formula, symmetry, case, functional, result
ScRhAu₂(100) surface, I4/mmm, 7.8 Å film, r2SCAN meta-GGA, DOS near EF (about ±0.2 eV) 0.508 states/eV per atom
SrPbCdO₂Cl₂, Cm, -, HSE06 hybrid DFT, calculated largest eigenvalue gap in the neighborhood of the Fermi level 3.990 eV; calculated HOMO-LUMO energy gap ΔEHL 3.990 eV
Ta₅Cu(110) surface, C2/m, 9.6 Å film, HSE12s, calculated electronic band gap 0.00 eV
MgCd₂Zn₄O₇, Cm, -, r2SCAN meta-GGA, length of lattice vector a 10.32 Å; lattice parameter b 3.083 Å; c 9.423 Å
WSnS₂Te₂, Cm, "substitutional As impurity at the Te site (9-fold site), 1 in 12", rVV10, DOS near EF (about ±0.4 eV) 0.452 states/eV per atom
Hf₃Mn₈Al, P3m1, -, GGA-PBEsol, DOS near EF (about ±0.4 eV) 1.167 states/eV per atom; spin polarization around the Fermi energy 3.27 %; maximum local spin moment 0.532 Bohr magnetons
PdNi2P, Cmcm, -, GGA-PBEsol, DOS near EF (about ±0.2 eV) 0.430 states/eV per atom
Ca₂Ru₂O₇, I4₁/amd, "substitutional Se impurity at the Ru site, 1 in 8", rev-vdW-DF2, DOS near EF (about ±0.4 eV) 0.666 states/eV per atom
Ir4As4TeSe3, R3, -, MACE-MPA-0 (machine-learned potential), bulk modulus B 158 GPa
Ta₂Mo₅, R3̄m, "neutral Mo-site vacancy (next to 10 Mo and 4 Ta), 28-atom cell", DFT-LDA, DOS near EF (about ±0.4 eV) 0.626 states/eV per atom
MgSc3Ni2, P4/mmm, "(101) surface, 9.1 Å film", HSE06 hybrid DFT, DOS near EF (about ±0.2 eV) 0.606 states/eV per atom
NbVMo₂, Fm3̄m, -, PET-MAD-S 1.6 (machine-learned potential), mean atomic volume 15.8 Å³ per atom